First-principles data

Task: estimate the HSE06 result for orthorhombic AlPO4 (Imm2).
Answer: theoretical band gap 5.8 eV
Experiment gives AlPO4 (phase not stated) an optical gap of 8.1 eV.

Task: estimate the r2SCAN+rVV10 result for monoclinic MnFeSnSe3 (P21/m).
Answer: formation energy -0.5 eV/atom

Task: estimate the r2SCAN+rVV10 result for orthorhombic YInW2N6 (Pbca).
Answer: theoretical least direct gap 2.44 eV

Q: What does HSE06+D3 give for Y2ZrGeSe6 (Fdd2)?
A: The volume is 25 Å³/atom.

Task: estimate the r2SCAN result for the tetragonal BaPb2MgCd4O8 (001) surface (I4/mmm).
Answer: surface energy 0.3 J/m2

Task: estimate the r2SCAN result for orthorhombic GaTaO2 (Cmmm).
Answer: formation energy -2.0 eV/atom

Q: What does a learned potential (on structures that it relaxed and DFT didn't) give for Cs4(CN)I3 (Cm) (ion: I, by: vacancy, directions: 1)?
A: The migration barrier for I by vacancies along the easiest path, by a learned potential is 0.16 eV.

Q: What does r2SCAN give for monoclinic Sc6Mn3Ni6RuGa2 (C2/m)?
A: The shear modulus is 62 GPa and the Young's modulus is 158 GPa.

Q: What does r2SCAN give for the hexagonal Zn2AuInO4 (10-10) surface (P-6m2)?
A: The surface energy is 1.0 J/m2.

Task: estimate the r2SCAN result for orthorhombic YHf3N5 (Cmcm).
Answer: theoretical least direct gap 0.91 eV

Q: What does r2SCAN+rVV10 give for BiAs (Pnma) (no spin)?
A: The volume is 27 Å³/atom.

Task: estimate the HSE06 result for tetragonal LiBe4H5(BH4)4 (P-4).
Answer: volume 11 Å³/atom